First-principles data

When Y2BrCl2 [C2/m] is calculated with HSE06, the computed smallest valence-to-conduction band separation at the same k-point is 1.28 eV.